PBEsol run on rutile VO₂ in #136 finished: N(E) within ~0.2 eV of E_F = 0.502 states/eV per atom, degree of spin polarisation around E_F = 82.04 %, largest atomic spin magnetic moment = 0.860 μ_B
HSE06 run on monoclinic intermetallic SrNi₂In₂(110) slab in #12, film 11.4 angstroms in thickness finished: calculated bandgap energy = 0.00 eV
PBEsol run on lithium lead oxide Li₂PbO₃, (010)-oriented film, ~14 Å thick, outermost Pb replaced by Sn finished: ionization potential = 5.85 eV
optB88-vdW run on Ta₄AlC₃ MAX phase, fluorine substituting for carbon (F(C)) (site 2 of 2), dopant: F, 16.7% finished: N(E) within ~0.4 eV of E_F = 0.424 states/eV per atom
PBEsol run on rhombohedral potassium cadmium zinc arsenide KCd₂Zn₂As₃(112̄0) slab in #166, film 10.5 angstroms in thickness finished: ionization potential = 3.92 eV
r2SCAN run on rhombohedral Al1 As5 In6 P2 in #160 finished: lattice parameter a = 4.234 Å, lattice parameter c = 72.64 Å
vdW-DF-cx run on tetragonal Al3 P2 Sb1 in #119 finished: calculated largest energy gap near the Fermi level = 0.981 eV, calculated highest occupied to lowest unoccupied eigenvalue gap = 0.981 eV
PET-OMAD-S (machine-learned potential) run on ScSeS in C2/m finished: average volume per atom = 21.5 Å³ per atom
rSCAN run on tetragonal intermetallic MgGa₆Al in #123 finished: N(E) within ~0.4 eV of E_F = 0.350 states/eV per atom
r2SCAN+SOC run on Ti4MoN4 in I4/m, (101) surface, 10.7 Å film (remark: doubtful: it includes the strain energy of another functional's geometry) finished: surface energy per unit area = 2.68 J m⁻²
LDA run on Cd3Hg5Be2S2Te8 in Pm (remark: doubtful: it includes the strain energy of another functional's geometry) finished: E_mix (ref. Cd₄BeSTe₄ and Hg₄BeSTe₄, both R3m) = -2.481 meV per atom
HSE06 run on tetragonal intermetallic LaYBi in #139, zirconium substituting for lanthanum (Zr(La)), sublattice concentration 1/10 finished: N(E) within ~0.4 eV of E_F = 0.768 states/eV per atom